Calculated properties

With r²SCAN, we obtain for the fcc Cu Σ13 (320)[001] symmetric tilt grain boundary containing Ru (on the most open Cu site of the GB, 1 solute/0.69 nm²) (remark: this method missed its lab check) a segregation energy ΔE_seg from a bulk Cu substitutional site (negative if bound) of -0.17 eV.

Calculations on an F atom (in C4F5; bonded to C; one of 4 alike) of reacted hexafluorobutadiene (split into C4F5 (on Ti) and F (on Ti)) on TiN(100) (clean surface) (surface coverage 0.86 nm⁻²) with RPBE ΔSCF on r²SCAN+rVV10 geometries (remark: not checked against measurements; other products may be lower; the hole is probably overscreened in this small cell; a charge-transfer final state, so the main line may lie higher) yield an EB(F 1s) plus adsorbate-free surface work function, minus EB of F bonded to C in gaseous C4F6 (F–C 1.31 Å) of -3.40 eV.

Calculations on a Zn atom (bonded to 4 O; 3.36 Å from the defect) at interstitial H (charge -1; as H on metal; nearest metals Zn at 1.6 Å, Ga at 1.9 Å, Ga at 2.9 Å, Ga at 2.9 Å and Ga at 3.0 Å) in amorphous Ga-Zn oxide (Ga:Zn = 2:1) with LAK on r²SCAN geometries (remark: such values missed their lab check; a learned potential made the glass; usually not the lowest form at this charge) yield a ⁶⁷Zn NMR quadrupolar coupling parameter C_Q of 26.1 MHz.

Calculations on a single Re atom adsorbed on the pristine β-Si3N4(0001) surface (without surface reaction) with rev-vdW-DF2 (remark: the same calculation in r2SCAN+rVV10 missed its lab check; the surface is metastable, as it has a lower form) yield a binding energy relative to the free atom (positive = bound) of 5.68 eV.

With optB88-vdW//rev-vdW-DF2, we obtain for the reaction AlH(Me-amd)* → Al(Me-amd)* + H* on Al/Cu-terminated θ-CuAl2(101) (Me-amd: N,N'-dimethylacetamidinate) (remark: this method puts whole depositions too far uphill) a reaction energy with each species adsorbed separately of -0.06 eV.

Calculations on Si-site B adjacent to an O-on-N antisite in sinoite (Si2N2O) (most stable geometry for each charge state) with HSEsol (remark: the supercell may bias an open shell's anisotropy; not checked against measurements) yield a dE_f/dε_∥ ((001) biaxial strain, tension positive, charge state +1, EF = E_VBM) of 118 meV/% and a dE^f/dε under [100] uniaxial tension, charge state +1, EF = EV of 67 meV/%.

With LAK on r²SCAN geometries, we obtain for an In atom (bonded to 4 O; to 5 O without the defect; 2.60 Å from the defect) at an O vacancy (charge +2; the missing O was bonded to 1 In and 3 Zn; nearest metals Zn at 2.2 Å, Zn at 2.2 Å, In at 2.6 Å, Zn at 2.6 Å and Zn at 3.5 Å) in amorphous ternary oxide containing indium and zinc in a mole ratio of 1 to 3 (remark: such values missed their lab check, which had only other elements; a learned potential made the glass) a C_Q(¹¹⁵In) of -288 MHz.

With harmonic transition-state theory on r²SCAN+rVV10//rev-vdW-DF2, we obtain for CH3OH* → CH3O* + H* on acac-precovered Rh(211) (1.7 acac/nm²) (1.78 nm² cell, acac: acetylacetonate) (remark: the same calculation in rev-vdW-DF2 missed its lab check on clean surfaces' barriers; the barrier may be too high, as the path starts above the reactants' lowest state; any barrier to entering the layer is left out; the slab's lower magnetic state isn't used) a decadic logarithm of the reactive sticking coefficient at 300 °C in the absence of blocking by the layer of 0.0.

With ωB97X-D3(BJ), we obtain for the reactant complex of the gas-phase abstraction Co(Me-amd)2 + CH3 → Co(CH3NC(CH2)NCH3)(Me-amd) + CH4 (quintet; Me-amd: N,N'-dimethylacetamidinate) a molar entropy at 298 K and 1 bar referenced to the isolated reactants of -96.9 J/(mol K), a Σq_Hirshfeld (atoms of reactant 1) of -0.02 e and an excess of spin-up over spin-down electrons on the first reactant's atoms of 3.04.

With PBE0-D3(BJ)//ωB97X-D3(BJ) (ωB97X-V for some structures), we obtain for the gas-phase ligand exchange WO(CH3)F3 + Al(CH3)3 → WO(CH3)2F2 + Al(CH3)2F (remark: not checked against measurements) a singlet TS enthalpy relative to isolated reactants (T = 298 K) of -50.0 kJ mol⁻¹.

Calculations on a rearranged form of hydroxylated tetragonal SrTiO3(001), SrO-ended, with OH that bridge two Sr and lattice OH, after adsorbing 5.0 HCl per nm² (1.21 nm² cell) with r²SCAN+rVV10 (remark: a rebuilt layer, which a real surface needn't reach) yield a mean net atomic charge (Bader) of added Cl with 3 Sr neighbours of -0.82 e and a r(Cl-Sr), average bond length for added Cl atoms bonded to 3 Sr of 2.926 Å.

Calculations on an O atom (of a hydroxyl; neighbours Ga at 1.92 Å (which has 6 O), Zn at 2.03 Å (5 O), In at 2.59 Å (6 O); H at 0.984 Å; 0.98 Å from the defect) at interstitial H (charge +1; as a hydroxyl; nearest metals Ga at 2.4 Å, Zn at 2.4 Å, Zn at 2.7 Å, In at 3.0 Å and In at 3.2 Å) in a-In–Ga–Zn–O with cation ratio In:Ga:Zn = 3:1:1 with r²SCAN with half a core hole (remark: such values missed their lab check; a learned potential made the glass) yield a change in oxygen K-edge X-ray absorption onset energy from that of the same atom without the defect of 2.10 eV and a change in oxygen K-edge X-ray absorption centroid energy from that of the same atom without the defect of 1.37 eV.